Calculated properties

Calculations on an ultrathin sheet of tin monoxide (SnO) (Pmn2_1, #31) (1-layer) with PBE+D3(BJ) yield a cleavage energy E_cl of 0.4 J m-2.